First-principles data

| compound | space group | case | theory | static frequency of the lowest optical mode at Γ at 300 K by SCPH in a learned potential [cm⁻¹] |
|---|---|---|---|---|
| rhombohedral Ga3YB4O12 | R32 | temperature: 300 | PET-MAD, anharmonic (SCPH), static frequency at 300 K, on a structure that the potential relaxed and DFT didn't | 50 |
| tetragonal CoNdSi3 | I4mm | temperature: 300 | PET-OMat, anharmonic (SCPH), static frequency at 300 K, on a structure that the potential relaxed and DFT didn't | 132 |
| orthorhombic AlHf3N | Cmcm | temperature: 300 | PET-OMAD, anharmonic (SCPH), static frequency at 300 K, on a structure that the potential relaxed and DFT didn't | 82 |
| Sc3IrAg2 | P-3m1 | temperature: 300 | PET-MAD, anharmonic (SCPH), static frequency at 300 K, on a structure that the potential relaxed and DFT didn't | 73 |
| Sc3NiSi3 | C2/m | temperature: 300 | PET-MAD, anharmonic (SCPH), static frequency at 300 K, on a structure that the potential relaxed and DFT didn't | 100 |
| triclinic Au2CuAsO4 | P1 | temperature: 300 | PET-OMAD, anharmonic (SCPH), static frequency at 300 K, on a structure that the potential relaxed and DFT didn't | 46 |
| monoclinic indium germanate | C2/m | temperature: 300 | PET-OMat, anharmonic (SCPH), static frequency at 300 K, on a structure that the potential relaxed and DFT didn't | 58 |
| tetragonal Sn2Pb6Ba | P4/mmm | temperature: 300 | PET-OMAD, anharmonic (SCPH), static frequency at 300 K, on a structure that the potential relaxed and DFT didn't | 23 |
| Mg2In7 | P-31m | temperature: 300 | PET-MAD, anharmonic (SCPH), static frequency at 300 K, on a structure that the potential relaxed and DFT didn't | 28 |
| tetragonal In2Mg4N | I41/amd | temperature: 300 | PET-OMAD, anharmonic (SCPH), static frequency at 300 K, on a structure that the potential relaxed and DFT didn't | 62 |
| orthorhombic Sc3PS2 | Immm | temperature: 300 | PET-OMAD, anharmonic (SCPH), static frequency at 300 K, on a structure that the potential relaxed and DFT didn't | 147 |